Calculated properties

| Formula | Symmetry | Case | Theory | Median speed (heat carriers along the best direction) [km/s] | Median lifetime (heat carriers along the best direction) [ps] |
|---|---|---|---|---|---|
| BaFe2(PO4)2 | #1 | at 300 K | r²SCAN+U | 2.1 | 4.6 |